Calculated properties

Task: estimate the EAM (force field) result for Au9Fe7 in I4/mmm (remark: not the ground state; doubtful: it relaxed to a cell whose proportions differ from the given one's by over 8%).
Answer: Hill shear modulus 34.91 GPa, Hill-averaged Young's modulus 97.93 GPa, second-order elastic constant C11 246.8 GPa, second-order elastic constant C12 95.27 GPa, second-order elastic constant C13 161.5 GPa and second-order elastic constant C33 180.1 GPa

Q: What does PET-OMat-S (machine-learned potential) give for Ta3Sn in Pm-3n?
A: The Hill shear modulus is 35.72 GPa, the Hill-averaged Young's modulus is 100.4 GPa, the second-order elastic constant C11 is 241.1 GPa, the second-order elastic constant C12 is 145.0 GPa, the second-order elastic constant C44 is 29.25 GPa and the ν_VRH is 0.406.

Q: What does rev-vdW-DF2 give for CdClI in P2_1/m?
A: The Hill shear modulus is 7.13 GPa, the Hill-averaged Young's modulus is 18.62 GPa and the ν_VRH is 0.306.

Q: What does EAM (force field) give for Ni4CoPd2 in Imm2?
A: The Hill shear modulus is 55.72 GPa, the Hill-averaged Young's modulus is 149.4 GPa, the ν_VRH is 0.341, the polycrystalline longitudinal elastic wave velocity v_l is 4.848 km/s, the aggregate shear-wave velocity V_S is 2.382 km/s and the elastic-constant Debye temperature T_D is 345.6 K.

Task: estimate the EAM (force field) result for Ti4MoCu3 in P4/mmm.
Answer: Hill shear modulus 49.11 GPa, Hill-averaged Young's modulus 130.2 GPa, second-order elastic constant C11 157.7 GPa, second-order elastic constant C12 108.5 GPa, second-order elastic constant C13 109.5 GPa and second-order elastic constant C33 146.9 GPa

Task: estimate the PET-OMat-S (machine-learned potential) result for NiBa2I in P2_1/m.
Answer: Hill shear modulus 6.92 GPa, Hill-averaged Young's modulus 17.33 GPa, ν_VRH 0.252, polycrystalline longitudinal elastic wave velocity v_l 2.086 km/s, aggregate shear-wave velocity V_S 1.201 km/s and elastic-constant Debye temperature T_D 116.2 K

Task: estimate the MACE-MPA-0 (machine-learned potential) result for CuAg2SbTe4 in I-42m.
Answer: Hill shear modulus 7.57 GPa, Hill-averaged Young's modulus 21.27 GPa, second-order elastic constant C11 41.53 GPa, second-order elastic constant C12 33.25 GPa, second-order elastic constant C13 35.05 GPa and second-order elastic constant C33 47.49 GPa

Q: What does MACE-MPA-0 (machine-learned potential) give for Zn2Hg2STe3 in Pmmm?
A: The Hill shear modulus is 15.71 GPa, the Hill-averaged Young's modulus is 42.09 GPa, the ν_VRH is 0.340, the polycrystalline longitudinal elastic wave velocity v_l is 2.917 km/s, the aggregate shear-wave velocity V_S is 1.437 km/s and the elastic-constant Debye temperature T_D is 162.5 K.

Task: estimate the SevenNet-l3i5+D3(BJ) (machine-learned potential) result for Zn2HgCdS4 in Pm.
Answer: Hill shear modulus 18.93 GPa, Hill-averaged Young's modulus 51.80 GPa, ν_VRH 0.368, polycrystalline longitudinal elastic wave velocity v_l 4.128 km/s, aggregate shear-wave velocity V_S 1.886 km/s and elastic-constant Debye temperature T_D 224.8 K

Task: estimate the PET-MAD-S 1.6 (machine-learned potential) result for Sr2Au6Sn in Fm-3m.
Answer: Hill shear modulus 10.34 GPa, Hill-averaged Young's modulus 29.50 GPa, second-order elastic constant C11 102.0 GPa, second-order elastic constant C12 50.19 GPa, second-order elastic constant C44 4.96 GPa and ν_VRH 0.427

Task: estimate the PET-OMat-S (machine-learned potential) result for Bi2ZrHf3P2 in P3m1.
Answer: Hill shear modulus 52.26 GPa, Hill-averaged Young's modulus 135.4 GPa, second-order elastic constant C11 155.5 GPa, second-order elastic constant C12 82.21 GPa, second-order elastic constant C13 85.72 GPa and second-order elastic constant C33 179.3 GPa

Task: estimate the PET-OMat-S (machine-learned potential) result for Al8Ti in I4/mmm.
Answer: Hill shear modulus 13.97 GPa, Hill-averaged Young's modulus 39.84 GPa, second-order elastic constant C11 107.6 GPa, second-order elastic constant C12 89.66 GPa, second-order elastic constant C13 64.38 GPa and second-order elastic constant C33 153.8 GPa

Task: estimate the SevenNet-0 (machine-learned potential) result for SnNiIr2 in P4/mmm.
Answer: Hill shear modulus 47.96 GPa, Hill-averaged Young's modulus 133.6 GPa, second-order elastic constant C11 280.9 GPa, second-order elastic constant C12 183.7 GPa, second-order elastic constant C13 183.1 GPa and second-order elastic constant C33 226.6 GPa

Q: What does SevenNet-0 (machine-learned potential) give for Zn2SrRb2S4 in C2/m (with the lattice vectors of Rb2CaZn2S4)?
A: The Hill shear modulus is 15.40 GPa, the Hill-averaged Young's modulus is 39.99 GPa, the ν_VRH is 0.298, the polycrystalline longitudinal elastic wave velocity v_l is 3.811 km/s, the aggregate shear-wave velocity V_S is 2.043 km/s and the elastic-constant Debye temperature T_D is 229.7 K.

Task: estimate the MACE-MPA-0 (machine-learned potential) result for LaPtGaSi in Cmcm.
Answer: Hill shear modulus 41.03 GPa, Hill-averaged Young's modulus 107.3 GPa, ν_VRH 0.308, polycrystalline longitudinal elastic wave velocity v_l 4.151 km/s, aggregate shear-wave velocity V_S 2.187 km/s and elastic-constant Debye temperature T_D 264.3 K

Q: What does MACE-MPA-0 (machine-learned potential) give for VAu6Zn in P4/mmm?
A: The Hill shear modulus is 24.37 GPa, the Hill-averaged Young's modulus is 68.43 GPa, the highest phonon frequency at q = 0 for the cell used in the calculation is 146.6 cm⁻¹, the ν_VRH is 0.404, the polycrystalline longitudinal elastic wave velocity v_l is 3.119 km/s and the aggregate shear-wave velocity V_S is 1.250 km/s.

Task: estimate the PET-OMAD-S (machine-learned potential) result for Zr2O in P-3m1.
Answer: Hill shear modulus 80.52 GPa, Hill-averaged Young's modulus 206.9 GPa, second-order elastic constant C11 279.5 GPa, second-order elastic constant C12 83.71 GPa, second-order elastic constant C13 109.5 GPa and second-order elastic constant C33 276.8 GPa

Task: estimate the r2SCAN result for CdMg3RbP3 in Pmm2.
Answer: Hill shear modulus 17.25 GPa, Hill-averaged Young's modulus 43.98 GPa, ν_VRH 0.275, polycrystalline longitudinal elastic wave velocity v_l 4.250 km/s and aggregate shear-wave velocity V_S 2.367 km/s

Q: What does MACE-MPA-0 (machine-learned potential) give for CuK5As2 in R-3m?
A: The Hill shear modulus is 5.93 GPa, the Hill-averaged Young's modulus is 15.66 GPa, the second-order elastic constant C11 is 25.97 GPa, the second-order elastic constant C12 is 11.67 GPa, the second-order elastic constant C13 is 4.36 GPa and the second-order elastic constant C33 is 38.99 GPa.

Q: What does MACE-MPA-0 (machine-learned potential) give for SnNb3O6 in P6_322?
A: The Hill shear modulus is 36.76 GPa, the Hill-averaged Young's modulus is 101.7 GPa, the second-order elastic constant C11 is 332.8 GPa, the second-order elastic constant C12 is 162.4 GPa, the second-order elastic constant C13 is 68.04 GPa and the second-order elastic constant C33 is 167.9 GPa.

Task: estimate the PET-OMat-S (machine-learned potential) result for RhFe4 in I4/m.
Answer: Hill shear modulus 79.35 GPa, Hill-averaged Young's modulus 203.2 GPa, second-order elastic constant C11 255.2 GPa, second-order elastic constant C12 87.14 GPa, second-order elastic constant C13 119.0 GPa and second-order elastic constant C33 226.5 GPa

Task: estimate the PET-OMat-S (machine-learned potential) result for HfTi2MoC2N2 in C2 (C2 order).
Answer: Hill shear modulus 165.6 GPa, Hill-averaged Young's modulus 406.1 GPa, highest phonon frequency at q = 0 for the cell used in the calculation 690.4 cm⁻¹, energy relative to the ordered Imm2 structure -9.274 meV/atom, ν_VRH 0.226 and polycrystalline longitudinal elastic wave velocity v_l 7.517 km/s

Task: estimate the PBEsol result for BaKP in F-43m.
Answer: Hill shear modulus 12.41 GPa, Hill-averaged Young's modulus 32.22 GPa, second-order elastic constant C11 50.42 GPa, second-order elastic constant C12 14.64 GPa and second-order elastic constant C44 9.68 GPa

Task: estimate the PET-OMat-S (machine-learned potential) result for HT-TiPtGe in Pnma.
Answer: Hill shear modulus 64.99 GPa, Hill-averaged Young's modulus 172.7 GPa, ν_VRH 0.329, polycrystalline longitudinal elastic wave velocity v_l 4.810 km/s, aggregate shear-wave velocity V_S 2.428 km/s and elastic-constant Debye temperature T_D 322.7 K